r2SCAN+U run on titanite (TiCaSiO5) (C2/c) finished: formation energy per atom = -3.37 eV/atom [observed: TiCaSiO5 (P21/c): formation enthalpy = -2601.4 kJ/mol (298.15 K)]
DFT-r2SCAN run on HfBiGdO2 (Cmcm) finished: formation energy per atom = -2.60 eV/atom
DFT-PBE run on Co4Hf3Si4 (Immm) finished: formation energy per atom = -0.80 eV/atom
DFT-PBE run on SnLaP2 (P4/nmm) finished: formation energy per atom = -0.70 eV/atom
DFT-PBE run on Al2CaBaO5 (P4/mmm) finished: formation energy per atom = -2.86 eV/atom
DFT-r2SCAN run on CdY2O2Br4 (P21/m) finished: formation energy per atom = -2.49 eV/atom
r2SCAN0 run on soda niter (NaNO3) finished: formation energy per atom = -0.96 eV/atom [observed: formation enthalpy = -467.85 kJ/mol, or -0.96979 eV/atom (298 K)]
r2SCAN+U run on FeMnLi2O4 (P2/m) finished: formation energy per atom = -2.02 eV/atom
DFT-PBE run on MoTa2S6 (P63/mcm) finished: formation energy per atom = -0.99 eV/atom
r2SCAN+U run on ilmenite-type MnZnO3 finished: formation energy per atom = -1.82 eV/atom
r2SCAN+rVV10 run on La2KI5 (I4/mcm) finished: formation energy per atom = -1.62 eV/atom
DFT-PBE run on Pu4Ru3Hg2 (P-3m1) finished: formation energy per atom = -0.12 eV/atom
DFT-r2SCAN run on IrInCdS4 (Imma) finished: formation energy per atom = -0.69 eV/atom
r2SCAN+rVV10 run on Ti2BiNaO6 (I4mm) finished: formation energy per atom = -2.69 eV/atom
DFT-PBE run on TlNd2 (P63/mmc) finished: formation energy per atom = -0.27 eV/atom
DFT-r2SCAN run on U2Ca4O9 (C2/c) finished: formation energy per atom = -3.44 eV/atom